Simulation summary

Formula & Space group & System & Functional & Remark & Result \\
\hline
CsV3O8 (cesium trivanadate) & P21/m & - & r2SCAN+rVV10 & - & magnetic moment 0.00 μB per atom \\
MgBeSe2(102) & I-42d & - & r2SCAN+rVV10 & - & surface energy 0.62 J/m² \\
Ca2P2Se6 & P21/c & - & r2SCAN+rVV10 & - & formation energy -1.06 eV per atom \\
In3GaN4 & Cm & - & r2SCAN meta-GGA & - & density 6.74 g/cm³; energy above competing phases 47 meV/atom; cohesive energy 3.84 eV/atom \\
Ba2MnO4 & I4/mmm & - & r2SCAN+DMFT at 600 K with no U on the anions & - & photon energy at which an insulator's absorption reaches 5 per μm by DMFT 1.8 eV; solar absorptance of an insulator's 200 nm film by DMFT 47 %; absorption coefficient at 633 nm by DMFT 6.4 per μm; reflectance at 633 nm by DMFT 21 % \\
BaCaSn2 & Cmcm & (041) surface & r2SCAN meta-GGA & - & work function 2.21 eV \\
Ba12Pt5Ag & C2/m & - & r2SCAN+rVV10 & - & volume 45.4 Å³ per atom \\
Ba3ZnNb2O9 & P-3m1 & - & the Bethe-Salpeter equation (on r2SCAN's bands) & - & binding energy of the lowest singlet exciton by the Bethe-Salpeter equation 0.804 eV; height of the first bright exciton above the lowest singlet 121 meV; separation of the lowest singlet from the first that isn't dark 121 meV; total oscillator strength of the first bright exciton 0.28 per nm³; best-polarised oscillator strength of the first bright exciton 0.4 per nm³; height of the lowest singlet exciton above the lowest triplet 225.8 meV \\
K3AsSe3(100) & P213 & - & r2SCAN+rVV10 & - & ionization energy 4.17 eV \\
chalcopyrite copper gallium sulfide & - & - & AMSET without the carriers' screening of phonons (r2SCAN's bands fitted to HSE06's, with spin-orbit coupling) & - & share of polar phonons in the pure crystal's scattering of holes at 600 K 97 %; ratio of the best axis's peak power factor with holes at 600 K by AMSET to the worst axis's at that doping 1.0; peak power factor with holes at 600 K by AMSET along the best axis 26.6 μW/(cm K²); conductivity with 10¹⁹ holes per cm³ at 600 K by AMSET 22 S/cm; mobility with 10¹⁹ holes per cm³ at 600 K by AMSET 14 cm²/(V s) \\
BaBAsO5 & P3121 & (21-30) surface & r2SCAN meta-GGA & - & surface energy 0.59 J/m² \\
La3As2Te & C2/m & (10-1) surface & r2SCAN meta-GGA & - & surface energy 0.58 J/m² \\
RhCu4 & R-3m & - & r2SCAN meta-GGA & - & density 9.82 g/cm³; energy above competing phases 28 meV/atom; cohesive energy 4.18 eV/atom; states at Fermi level 0.49 per eV per atom \\
MgIrIn2 & Cmcm & (021) surface & r2SCAN meta-GGA & - & surface energy 0.99 J/m² \\
GaPO4 (gallium phosphate) & I-4 & - & r2SCAN meta-GGA & - & magnetic moment 0.00 μB per atom \\
Nb2OsB2(110) & P4/mnc & - & r2SCAN meta-GGA & - & surface energy 3.14 J/m² \\
MgPt7Ge2 & I4/mmm & - & r2SCAN meta-GGA & - & least Grüneisen parameter of a zone-centre line above 50 cm⁻¹ 2.04; highest zone-centre line's Grüneisen parameter 2.25; highest zone-centre line's slope with pressure 2.92 cm⁻¹ per GPa; highest vibration at Γ, without the longitudinal shift 260 cm⁻¹; highest Raman-active line's slope with pressure 2.58 cm⁻¹ per GPa; bulk modulus under hydrostatic pressure 200 GPa \\
Li4VO4F & Cc & - & HSE06 with spin-orbit coupling where it matters, at 300 K & - & density-of-states mass of the holes in HSE06 8.36 mₑ; density-of-states mass of the electrons in HSE06 13.15 mₑ \\
TeSO5 & P-1 & wavelength: 248, thickness: 2000, diameter: 80, bias: 5, gap: HSE06, bands: semilocal, shift: 0.38 & a photodiode's simulation (drift-diffusion from r2SCAN and HSE06, with an input set by hand) & with an input set by hand & photodiode bandwidth 0.11 GHz; quantum efficiency at 248 nm 70 %; bandwidth-efficiency product 0.08 GHz; saturation current density 68.3 A/cm² \\
ScV2Al4 & I4/mmm & wavelength: 633, thickness: 10 & PBEsol, for the best-conducting or the mean polarisation & above a zero of ε1 at 0.53 eV that is too damped to count & energy of the lowest plasmon for the best-conducting or the mean polarisation 16.10 eV \\
C-type aluminum metaphosphate & - & - & HSE06 hybrid DFT & - & theoretical least direct gap 8.01 eV \\
Ga3AlSb4 & P-43m & (110) surface & r2SCAN+rVV10 & - & surface energy 0.71 J/m² \\
Bi(N3)3 & P-1 & - & r2SCANh, of the electrons alone, at long wavelengths & - & birefringence 0.208; refractive index 1.982 \\
HgCdSeS & I212121 & - & r2SCAN meta-GGA & - & volume 27.4 Å³ per atom \\
Li2MgCdP2 & P-4m2 & - & HSE06 hybrid DFT & - & magnetic moment 0.00 μB per atom \\
otavite (CdCO3) & R-3c & - & r2SCAN meta-GGA & - & electronic permittivity 3.13; lowest optical vibration at Γ 91 cm⁻¹; highest vibration at Γ, with the longitudinal shift 1546 cm⁻¹; mean frequency of the polar vibrations 121 cm⁻¹ \\
BeAl2SiN4 & Pc & - & r2SCAN meta-GGA & - & magnetic moment 0.00 μB per atom \\
MgZn3Se4 & I-42m & - & PBEsol, with HSE06's band energies & - & weighted electron mobility, the mobility times the density-of-states mass to the power 3/2 37 cm²/(V s); electron mobility along c 580 cm²/(V s) \\
Ho3OsO7 & C2221 & - & HSE06 hybrid DFT & 4f levels left out & theoretical least direct gap 2.38 eV; theoretical band gap with spin-orbit coupling 1.98 eV \\
YTa7O19 (yttrium heptatantalate) & P-6c2 & - & r2SCAN meta-GGA & - & free path beyond which half of the heat is carried at 300 K by the Boltzmann equation in r2SCAN 16.5 nm; share of the heat-carrying phonons' scattering that is by four-phonon collisions at 300 K by the Boltzmann equation in r2SCAN 15.9 % \\
ZnIn2TeSe3 & P2/m & - & HSE06 hybrid DFT & - & theoretical least direct gap 1.48 eV \\
Ta4Co2C(111) & Fd-3m & - & r2SCAN meta-GGA & - & surface energy 2.90 J/m² \\